{"compound": "wurtzite AlN", "space_group": "P63mc", "system": "S on N's site next to a vacancy of Al, charge +1, spin 3/2, about Cs symmetry, nucleus: N with 3 Al at 1.88 to 1.90 Å, with the most spin, mean of 3 alike", "method": "HSE06 hybrid DFT", "remark": "the ground state is unsure", "isotropic ¹⁴N hfcc [MHz]": 9.78, "¹⁴N anisotropic hyperfine constant b (A∥ = a + 2b) [MHz]": 12.4, "e²Qq/h (¹⁴N) [MHz]": 5.40, "η_EFG": 0.03, "Voronoi spin population of the atom [electrons]": 0.814, "atomic s spin population ρs (PAW sphere) [electrons]": 0.021}
{"compound": "BN", "space_group": "F-43m", "system": "Be on B's site next to interstitial H, charge -1, spin 1/2, about C3v symmetry, nucleus: N with 3 B at 1.51 to 1.54 Å and 1 Be at 1.68 Å, 1.84 Å from the atom with the most spin, mean of 3 alike", "method": "DD-PBE0 on HSE06 geometries", "remark": "this charge is never the stable one", "isotropic ¹⁴N hfcc [MHz]": 27.3, "¹⁴N anisotropic hyperfine constant b (A∥ = a + 2b) [MHz]": 3.41, "e²Qq/h (¹⁴N) [MHz]": -1.89, "Voronoi spin population of the atom [electrons]": 0.060}
{"compound": "wurtzite GaN", "space_group": "P63mc", "system": "Co on Ga's site, charge +1, spin 5/2, about C3v symmetry, nucleus: N with 1 Co at 1.90 Å and 3 Ga at 1.99 Å, 1.9 Å from the atom with the most spin", "method": "r2SCAN on HSE06 geometries", "remark": "in a test radical the isotropic part was over 25% off the all-electron value", "isotropic ¹⁴N hfcc [MHz]": 9.27, "¹⁴N anisotropic hyperfine constant b (A∥ = a + 2b) [MHz]": 1.43}